First-principles data

B replacing Si neighboring Al replacing Si in sinoite (disilicon dinitride oxide) (charge -1, spin 1/2, about C1 symmetry, nucleus: B with 1 O at 1.46 Å and 3 N at 1.57 to 1.62 Å, part of the defect, 1.62 Å from the atom with the most spin) was studied in r²SCAN on HSE06 geometries, where its ¹¹B quadrupolar coupling constant CQ equals 0.47 MHz and its Voronoi spin population of the atom equals -0.014 electrons.